DFT results

MACE-MPA-0 (machine-learned potential) predicts that Nb4Al3C6 in P63/mmc has a wavenumber of the lowest-lying optical phonon at the Brillouin zone centre (negative if imaginary) of 40.96 cm-1.

PET-OMAD-S (machine-learned potential) predicts that Hf4NbTa5Si6 in P3 has a wavenumber of the lowest-lying optical phonon at the Brillouin zone centre (negative if imaginary) of 57.59 cm-1.

LDA gives ZrTi2N3 in P-3m1 (at 7.5 GPa) a wavenumber of the lowest-lying optical phonon at the Brillouin zone centre (negative if imaginary) of 185.9 cm-1.

PBE predicts that InScAl2N4 in P-42m (on the lattice of InGaAl2N4) has a wavenumber of the lowest-lying optical phonon at the Brillouin zone centre (negative if imaginary) of 160.3 cm-1, a direction-averaged optical dielectric constant of 5.879, a direction-averaged n(0) of 2.425 and an extraordinary minus ordinary refractive index of 0.056.

MACE-MPA-0 (machine-learned potential) gives MnRu3Pt2Pd2 in Pmmm (remark: not the ground state) a wavenumber of the lowest-lying optical phonon at the Brillouin zone centre (negative if imaginary) of 88.67 cm-1.

PBE predicts that CoCuAl2 in P4/mmm (at 8 GPa) has a wavenumber of the lowest-lying optical phonon at the Brillouin zone centre (negative if imaginary) of 165.8 cm-1.

MACE-MPA-0 (machine-learned potential) predicts that RhCuAl2 in Fm-3m has a wavenumber of the lowest-lying optical phonon at the Brillouin zone centre (negative if imaginary) of 106.1 cm-1.

LDA gives a sheet of Al4TeSe2S (+1.5% biaxial strain in its plane) a wavenumber of the lowest-lying optical phonon at the Brillouin zone centre (negative if imaginary) of 54.48 cm-1.

PET-OMat-S (machine-learned potential) gives LaCo2Si in R-3m a wavenumber of the lowest-lying optical phonon at the Brillouin zone centre (negative if imaginary) of 75.89 cm-1.

PET-OMat-S (machine-learned potential) predicts that Si2GeSn in R3m has a wavenumber of the lowest-lying optical phonon at the Brillouin zone centre (negative if imaginary) of 66.58 cm-1.

MACE-MPA-0 (machine-learned potential) gives Ca3Zn4As4 in Immm a wavenumber of the lowest-lying optical phonon at the Brillouin zone centre (negative if imaginary) of -62.46 cm-1.

PBEsol predicts that Ti2CrPt in Fm-3m has a wavenumber of the lowest-lying optical phonon at the Brillouin zone centre (negative if imaginary) of 207.2 cm-1.